Computed values

Task: estimate the PBEsol result for a Ti-for-Hf substitution (site 2 of 3) in NbTa2Hf3C6 in P3m1 (1 in 9).
Answer: density of states N(E) averaged over approximately E_F ± 0.4 eV 0.258 states/eV per atom

Task: estimate the optB88-vdW result for YPd2Al3 in P6/mmm.
Answer: density of states N(E) averaged over approximately E_F ± 0.4 eV 0.422 states/eV per atom

Task: estimate the r2SCAN result for AlCo2Mn in Fm-3m.
Answer: density of states N(E) averaged over approximately E_F ± 0.4 eV 0.743 states/eV per atom, near-E_F spin polarization 24.92 % and largest atomic spin magnetic moment 2.918 μB

Task: estimate the r2SCAN+SOC result for a Ta-for-Nb substitution in NbScAs in P4/nmm (1 in 8).
Answer: density of states N(E) averaged over approximately E_F ± 0.4 eV 0.593 states/eV per atom

Q: What does LDA give for an As-for-Ge substitution in Co3SrGe2 in P6/mmm (1 in 12)?
A: The density of states N(E) averaged over approximately E_F ± 0.4 eV is 0.982 states/eV per atom.

Task: estimate the HSE12 result for a Nb-for-Hf substitution (next to 4 C and 1 N) in Hf8C4N3 in C2/m (1 in 16).
Answer: density of states N(E) averaged over approximately E_F ± 0.4 eV 0.172 states/eV per atom

Task: estimate the r2SCAN result for Zn substituting for Cu in Cu2GeS2Se in Imm2 (1 in 10).
Answer: density of states N(E) averaged over approximately E_F ± 0.4 eV 0.108 states/eV per atom

Task: estimate the vdW-DF2 result for a Cd-for-Mg substitution in Zn3LaMg2 in P6/mmm (1 in 12).
Answer: density of states N(E) averaged over approximately E_F ± 0.4 eV 0.545 states/eV per atom

Q: What does LDA give for a Nb-for-W substitution (site 1 of 2) in VMoW2Te8 in Pmm2 (1 in 4)?
A: The density of states N(E) averaged over approximately E_F ± 0.4 eV is 0.465 states/eV per atom, the near-E_F spin polarization is -5.21 %, the net spin magnetisation per cell is 1.797 μB and the largest atomic spin magnetic moment is 0.752 μB.

Task: estimate the MS-PBEl result for a neutral Nb vacancy in TiNb2Ge2 in P4/mbm (30-atom cell).
Answer: density of states N(E) averaged over approximately E_F ± 0.4 eV 0.467 states/eV per atom

Q: What does HSEsol give for Zn4Au11Pt in R3m (remark: doubtful)?
A: The density of states N(E) averaged over approximately E_F ± 0.4 eV is 0.296 states/eV per atom.

Task: estimate the SCAN+rVV10 result for ZrIBr2 in Cmcm (remark: doubtful: the cell's symmetry or starting geometry may have kept it from a lower structure).
Answer: density of states N(E) averaged over approximately E_F ± 0.4 eV 0.532 states/eV per atom

Task: estimate the HSE06 result for RhWV2 in P4/mmm.
Answer: density of states N(E) averaged over approximately E_F ± 0.4 eV 0.807 states/eV per atom

Task: estimate the HSE06 result for an Au-for-Sc substitution in Sc2C in P-3m1 (1 in 18).
Answer: density of states N(E) averaged over approximately E_F ± 0.4 eV 0.441 states/eV per atom

Q: What does r2SCAN give for Zn2Ir3La in P6/mmm?
A: The density of states N(E) averaged over approximately E_F ± 0.4 eV is 0.771 states/eV per atom.

Q: What does HSE06 give for a Sn-for-Si substitution in B20 NiSi (12.5% Sn)?
A: The density of states N(E) averaged over approximately E_F ± 0.4 eV is 0.263 states/eV per atom.

Q: What does vdW-DF2 give for Pt substituting for Au (site 1 of 2) in Pd12Au3Sb in P4/mmm (1 in 6)?
A: The density of states N(E) averaged over approximately E_F ± 0.4 eV is 1.151 states/eV per atom.

Task: estimate the HSE06 result for a neutral In-on-Pt antisite in In3Pt2Y2 in C2/m (28-atom cell).
Answer: density of states N(E) averaged over approximately E_F ± 0.4 eV 0.460 states/eV per atom

Task: estimate the HISS result for SnGa2Y5 in Fmmm.
Answer: density of states N(E) averaged over approximately E_F ± 0.4 eV 0.636 states/eV per atom

Q: What does HSEsol give for CuNi2Fe3 in C2?
A: The density of states N(E) averaged over approximately E_F ± 0.4 eV is 0.339 states/eV per atom, the near-E_F spin polarization is -38.24 % and the largest atomic spin magnetic moment is 3.251 μB.

Task: estimate the GAM result for Mo8WTa3 in P1.
Answer: density of states N(E) averaged over approximately E_F ± 0.4 eV 0.477 states/eV per atom

Q: What does PBEsol give for Pb substituting for Al (next to 6 Al, 2 Cu, 4 Ni and 2 Pt) in PtNi2Cu3Al6 in Fmm2 (1 in 12)?
A: The density of states N(E) averaged over approximately E_F ± 0.4 eV is 0.262 states/eV per atom.

Q: What does optB88-vdW give for a Zn-for-Al substitution in Al2PtHf2 in P4/mbm (1 in 16)?
A: The density of states N(E) averaged over approximately E_F ± 0.4 eV is 0.432 states/eV per atom.

Q: What does PBEsol give for neutral O at an interstitial site in Pt3Cr in I4/mmm (32-atom cell)?
A: The density of states N(E) averaged over approximately E_F ± 0.4 eV is 1.019 states/eV per atom, the near-E_F spin polarization is 0.92 %, the net spin magnetisation per cell is 0.182 μB and the largest atomic spin magnetic moment is 2.344 μB.

Task: estimate the PBEsol result for a neutral Ag vacancy in Ag2Zn5Al in I4/mmm (32-atom cell).
Answer: density of states N(E) averaged over approximately E_F ± 0.4 eV 0.296 states/eV per atom

Q: What does HSE06 give for CaCu12 in C2/m?
A: The density of states N(E) averaged over approximately E_F ± 0.4 eV is 0.237 states/eV per atom.

Task: estimate the r2SCAN result for NbO in Pm-3m.
Answer: density of states N(E) averaged over approximately E_F ± 0.4 eV 0.361 states/eV per atom

Q: What does LDA give for a Tl-for-Al substitution in Al3Fe2Si in Fd-3m (1 in 12)?
A: The density of states N(E) averaged over approximately E_F ± 0.4 eV is 0.598 states/eV per atom.

Q: What does HISS give for a Pb-for-Bi substitution (8-fold site) in Bi2RhCa in P4/nmm (1 in 16)?
A: The density of states N(E) averaged over approximately E_F ± 0.4 eV is 0.431 states/eV per atom.

Q: What does PBEsol give for a Hg-for-Al substitution (4-fold site) in SnAl5Sr2Ba3 in P-6m2 (1 in 20)?
A: The density of states N(E) averaged over approximately E_F ± 0.4 eV is 0.506 states/eV per atom.

Q: What does r2SCAN+rVV10 give for RhRu3Zr4 in Amm2?
A: The density of states N(E) averaged over approximately E_F ± 0.4 eV is 0.550 states/eV per atom.

Q: What does MS-PBEl give for MnP-type PdSi in Pnma?
A: The density of states N(E) averaged over approximately E_F ± 0.4 eV is 0.273 states/eV per atom.